First-principles data

We ran PET-OMat-S (machine-learned potential) on the lutetium cobalt iridium germanide LuCoIrGe2 (I-4m2, No. 119) ((001)-plane biaxial strain: -0.75%) and found that its softest optical mode frequency at q = 0 (negative if unstable) is 88.82 cm^-1.
When ordered WGe<sub>0.5</sub>Si<sub>1.5</sub> (Amm2, orthorhombic) is calculated with HISS, the calculated VBM–CBM gap is 0.00 eV.
We ran PBEsol on La<sub>4</sub>Zn<sub>4</sub>As<sub>3</sub>P (Imm2, orthorhombic) and found that its bulk elastic modulus is 82 GPa.
We ran PBEsol on AgCuFe<sub>2</sub>O<sub>4</sub> (P-6m2, hexagonal) and found that its softest optical mode frequency at q = 0 (negative if unstable) is 51.87 cm^-1.